Simulation summary

crystal & symmetry & system & functional & remark & result \\
\hline
rock-salt lead(II) telluride & - & Pd$_{Pb}$ defect, substituted fraction x = 1/16 & TASK & - & calculated gap between the highest occupied and lowest unoccupied levels 0.000 eV \\
Mg2SiO4 & P-3m1 & Fe substituting for Si, 1 in 6 & PBEsol+U & doubtful: the run may have ended in a false, metastable or unconverged electronic or spin state & calculated gap between the highest occupied and lowest unoccupied levels 0.000 eV \\
Ag2HgSiSe2Te2 & C2 & neutral Cu interstitial, 32-atom cell & vdW-DF2 & - & calculated gap between the highest occupied and lowest unoccupied levels 0.000 eV \\
Na4RuH6 & R-3c & Mn substituting for Ru, 1 in 4 & hybrid DFT (HSE06) & - & calculated gap between the highest occupied and lowest unoccupied levels 2.427 eV; cell spin magnetic moment 1 Bohr magnetons; largest single-site spin moment (m$_{max}$) 1.055 Bohr magnetons \\